Compound	Symmetry	Method	Remark	ΔHf [eV per atom]	experiment
AlAs	Pa-3	AM05	-	-0.27	AlAs (zincblende, F-43m): formation enthalpy -116.3 kJ/mol (300 K)
AlScCu2Se4	I-42m	GGA-PBEsol	-	-0.76	-
SrZnW2O8	I-4	r²SCAN	-	-2.38	-
Cu5InP	P4/mmm	r²SCAN	-	-0.03	-
Ba2Sb2O2Te3	C2/m	GGA-PBEsol	-	-1.40	-
CrSnInF6	P3	r²SCAN+rVV10	doubtful	-2.58	-
Ru3Nb	I4/mmm	optB88-vdW	-	-0.07	-
NbLuS2O2	C2	GGA-PBEsol	-	-2.12	-
Sr3AsBi	Pmmn	GGA-PBEsol	-	-1.03	-
Mg2Pb4S5Se	Pmm2	HSE	-	-0.84	-
ordered W0.8Mo0.2	C2/m	HSE	doubtful: it includes the strain energy of another functional's geometry	0.01	-
Ba3Mg2As4	C2/m	LDA	doubtful: it includes the strain energy of another functional's geometry	-1.07	-